Computed values

otherwise H-covered Si(001)-2×1, band of the scissor of SiH2 bonded to Cl and Ge (one mode per cell) at the reacting site after the step SiH2Cl2(g) → SiH2Cl* + Cl* (at neighbouring atoms of two dimers in one row (bare Ge and bare Ge)), 2.4 nm² cell | rev-vdW-DF2 (remark: not checked against measurements; the product may have lower forms) | infrared intensity (per cell, field normal to the surface) 9.0 km/mol
gaseous AuCl(N2), name: chloro(dinitrogen)gold | ωB97X-D3(BJ) | Hirshfeld charge on the Au atom 0.24 e | Hirshfeld charge on the Cl atom -0.34 e | Hirshfeld charge on the dinitrogen ligand 0.10 e